Simulation summary

With LDA, we obtain for Ta₂ZrSi₆ in #21 an E_f of -0.6 eV atom⁻¹.
With r2SCAN, we obtain for TaNb₂N in #65 (on the lattice of TaCr2N) (remark: without LO-TO splitting) a highest Γ-point phonon frequency of 829 cm⁻¹.
Calculations on fcc copper (+0.5% biaxial strain in the (110) plane) with HSE06 yield a calculated Eg of 0.0 eV. In the lab, unstrained Cu (Fm-3m) shows a band gap of 0 eV (a metal, no gap).
With WC, we obtain for CaAg₂Ge₂ in #139 (on the lattice of CaNi2Ge2) a calculated Eg of 0.0 eV.